Computed values

[Cr(H2PO4)(H2O)5]²⁺ complex in water, octahedral, quartet, ligand bound by 1 phosphoryl O, protonated at phosphoryl O ×2; ligand, in any protonation state: phosphate by B3LYP-D4/C-PCM with 12 explicit outer waters -> average distance from chromium to the bound phosphoryl oxygen 1.924 Å, mean bond length ⟨Cr–Ow⟩ 2.010 Å, number of hydrogen bonds donated to outer-sphere water molecules 10, number of H-bonds accepted from outer-shell waters 3